Simulation summary

A tantalum substitutional on molybdenum (Ta_Mo) (site 4 of 4) in Mo8W3 (space group C2/m) (1-in-24 replacement) was studied in r2SCAN+SOC, where its density of electronic states g(E) within roughly 0.4 eV on either side of the Fermi level equals 0.514 states/eV per atom.